Computed values

Calculations on N on Si's site with added H near the interface of Si4O5N2 on Si(001) (7.3 Å into the Si from interface 1) with HISS (remark: one site in one model; one charge is only metastable; the same calculation in HSE06 missed its lab check) yield a +2/+1 CTL with respect to the VBM of Si of -0.31 eV.

With HISS, we obtain for V_O near an interface of ZrO2/SiO2/Si(001) (0.8 Å into the amorphous SiO2 from interface 3, the second interface of SiO2 with ZrO2, at a site bonded to 1 Si + 2 Zr) (remark: one site in one model; a nearby site is lower; a lower state of another sort isn't counted; not converged with the cell's size; the same calculation in HSE06 missed its lab check) a +2/0 CTL with respect to the VBM of Si of 0.57 eV.

Calculations on interstitial Si near the interface of HfO2/SiO2 on Si(001) (2.5 Å into the amorphous HfO2 from interface 2, the first interface of SiO2 with HfO2, bonded to 1 Hf + 3 O at charge +2, bonded to 1 Hf + 3 O at charge 0) with r2SCAN meta-GGA (remark: one site in one model; one charge is only metastable; the glass itself may hold the carrier; not converged with the cell's size; the same calculation in HSE06 missed its lab check) yield a +1/0 CTL with respect to the VBM of Si of 0.80 eV.

With r2SCAN meta-GGA, we obtain for O vacancy close to the Si(110)/SiO2 interface (3.4 Å into the amorphous SiO2 from interface 2, at a site bonded to 2 Si) (remark: one site in one model; one charge is only metastable; its rebonding leaves an atom further out short of a bond; the same calculation in HSE06 missed its lab check) a +2/0 CTL with respect to the VBM of Si of -0.42 eV.

Calculations on an interstitial H atom near the interface of a Si3N4 layer on Si(111) (5.8 Å into the Si from interface 1, bonded to 2 Si at charge +1, bonded to 1 Si at charge -1) with TASK (remark: one site in one model; a metastable level in HSE06; the same calculation in HSE06 missed its lab check) yield a +1/0 CTL with respect to the VBM of Si of 0.69 eV and a 0/-1 CTL with respect to the VBM of Si of 0.59 eV.

With r2SCAN meta-GGA, we obtain for a near-interface Si vacancy in Al2O3/Si(001) (4.6 Å into the Si from interface 1, the upper (001) face of Si against Al2O3, at a site bonded to 4 Si) (remark: one site in one model; one charge is only metastable; a nearby site is lower; a lower state of another sort isn't counted; includes a wider rearrangement of the stack; not converged with the cell's size; the same calculation in HSE06 missed its lab check) a +1/0 CTL with respect to the VBM of Si of -0.14 eV.

Calculations on an interstitial O atom near the interface of a HfO2 layer on Si(001) (0.6 Å into the Si from interface 2, the lower (001) face of Si against HfO2, bonded to 2 Si at charge +2, bonded to 2 Si at charge 0) with HISS (remark: one site in one model; the same calculation in HSE06 missed its lab check) yield a +2/0 CTL with respect to the VBM of Si of 0.56 eV.